| Compound | Symmetry | Case | Theory | Remark | Result |
|---|---|---|---|---|---|
| fluorinated monoclinic HfO2(-111), with 18.3 F per nm² | - | reaction Hf* + 4 F* + PMe3(g) → Hf vacancy + HfF4(PMe3)(g) at a top Hf atom (originally bonded to 6 F; already out on the surface, 6.3 Å from its lattice site), in a rebuilt form of the surface, 1.31 nm² cell | r2SCAN+rVV10 | not checked against measurements; the surface has many rebuilt forms, and lower ones may exist; the surface is metastable, as it has a lower form | overall reaction energy per atom removed 1.60 eV |
| uncovered (0001) face of cobalt | - | surface Co atom (bonded to 9 Co, and to C and W of the adsorbate; 0.1 Å above the adsorbate-free surface's top heavy atom; one of 2 alike) beside intact adsorbed W(CO)6, coverage = 1.19/nm2 | r2SCAN ΔSCF on r2SCAN+rVV10 geometries | its lab check passed, but had no case like this; its calibration, in a metal, may not carry over; at best metastable, as a reacted form is lower; about the mean of a spin-split line | E<sub>B</sub>(Co 2p3/2) (E<sub>F</sub> = 0, calibrated to one experimental line) 778.49 eV |
| Ag(111) slab, initially bare, with F surface coverage of 1.2 atoms per square nanometre | - | cell area 0.86 nm² | r2SCAN+rVV10 | from a provisional projection | ⟨ICOHP⟩ of intact Ag–Ag back bonds, before modification, surface Ag sites taking up 1 added F -0.62 eV; post-modification mean ICOHP of surviving Ag-Ag back bonds at surface Ag bonded to 1 added F -0.57 eV |
| monoclinic HfO<sub>2</sub> | - | complex of scandium on the hafnium site and an oxygen-site vacancy, oxygen site having 3 hafnium neighbours, mean distance 2.08 Å, excess of spin-up over spin-down worth 0 μB at charge +1 and 1 μB at charge 0, charge 0 relaxed to a metastable form | HSE | the host also self-traps holes; such barriers missed their lab check, and real ones can be far lower | classical hole-capture energy barrier from the crossing of the configuration-coordinate curves, initial charge 0 1.86 eV; Marcus barrier height for hole trapping at the defect with charge 0 1.57 eV |
| a-In-Zn-O (cation ratio In:Zn = 1:5) | - | Zn atom (bonded to 4 O; 3.93 Å from the defect) at an O vacancy (charge +2; the missing O was bonded to 4 Zn; nearest metals Zn at 2.0 Å, Zn at 2.1 Å, Zn at 2.3 Å, Zn at 2.5 Å and Zn at 3.3 Å) | r²SCAN | such values missed their lab check; a learned potential made the glass; includes a lasting rearrangement of the glass | C_Q(⁶⁷Zn) -26.8 MHz; quadrupole asymmetry parameter η 0.24 |
| cubic BN | - | magnesium on the boron site, spin state with total moment 1 μB for defect charge 0 and 0 μB for defect charge -1 | HISS | this method missed its lab check | acceptor level (1−/0) above E<sub>v</sub> 0.84 eV; acceptor level (1−/0) below E<sub>c</sub> 5.82 eV |
| hexagonal La<sub>2</sub>O<sub>3</sub> | P-3m1 | complex of zirconium on the lanthanum site and an oxygen-site vacancy, charge +2, spin 1/2, on the O site with 4 La at a mean 2.39 Å, about C3v symmetry, nucleus: La with 7 O at 2.35 to 2.93 Å, 3.82 Å from the atom with the most spin, mean of 6 alike | PBEsol on HSE06 geometries | - | atomic spin population (Voronoi partitioning) 0.003 electrons |
| Si-C bond breaking by HF<sub>2</sub>⁻ in the water-solvated Si(CH<sub>3</sub>)(OH)<sub>2</sub>-CH<sub>3</sub> cluster model of a low-permittivity organosilicate | - | 3 further explicit H2O molecules, [etchant] 1 M, other than the lowest path found, dissociative pathway | ωB97M-V/SMD//B3LYP-D4 | this method missed its lab check; rough, as a constrained structure stands in for a saddle | ΔG‡ at 25 °C (maximum rise in G from the reactants or any prior minimum) 175.8 kJ/mol |